Calculated properties

crystal; space group; system; theory; result; expt.
Pt2S2SeTe; P1, #1; P1 chemical order, 58% hetero-pairs; DFT-LDA; DOS near EF (about ±0.4 eV) 0.279 states/eV per atom; -
Zr6FeCd5; Immm; at 2 GPa; DFT (PBEsol); DOS near EF (about ±0.4 eV) 0.776 states/eV per atom; -
AuCu3-type NpPd3; -; -; mBEEF; "DOS near EF (about ±0.4 eV) 0.708 states/eV per atom; largest atomic spin magnetic moment 3.339 Bohr magnetons"; ordered moment = 2 μB (AuCu3 type, for Np, neutron diffraction or Mössbauer)
Hf2Nb3MoN6; Amm2, #38; -1% (001) biaxial strain; DFT (r2SCAN); "DOS near EF (about ±0.4 eV) 0.328 states/eV per atom; energy difference ΔE with respect to the unstrained lattice 4.575 meV/atom; mean in-plane stress (negative in compression) -6.721 GPa"; -